## NaNCO in R3m, +2.4% biaxial strain in the (0001) plane, other dimensions held
DFT-LDA results
calculated smallest direct gap: 4.473 eV